With a fit to the RPA's screening (on r2SCAN's bands), we obtain for cubic AgBiS2 in Fd-3m, no. 227 an inverse screening length of 1.28 Å⁻¹.
With r2SCAN, we obtain for LiMn3Sb2 in P4/nmm a calculated density of 5.81 g cm⁻³, an energy above the convex hull of competing phases of 41 meV per atom, a cohesive energy per atom of 3.03 eV/atom and a total density of states (TDOS) at EF of 0.42 per eV per atom.